{"formula": "TaGeSi", "sg": "C2/c", "xc": "r2SCAN+SOC", "near-Fermi-level density of states (DOS, window half-width ≈ 0.2 eV) [states/eV per atom]": 0.259}
{"formula": "Al5N2P2Sb", "sg": "R3m", "case": "[11-20] axis strained by +2.25%, remaining dimensions unchanged", "xc": "HSE12s", "remark": "doubtful", "near-Fermi-level density of states (DOS, window half-width ≈ 0.2 eV) [states/eV per atom]": 0.135}
{"formula": "TaNbMo", "sg": "Imma", "xc": "WC", "near-Fermi-level density of states (DOS, window half-width ≈ 0.2 eV) [states/eV per atom]": 0.476}
{"formula": "MoTiSiGe3", "sg": "C2", "case": "(010)-plane biaxial strain: -1.5%", "xc": "BEEF-vdW", "near-Fermi-level density of states (DOS, window half-width ≈ 0.2 eV) [states/eV per atom]": 0.441, "average of the two in-plane principal stresses (tension taken as positive) [GPa]": -5.190}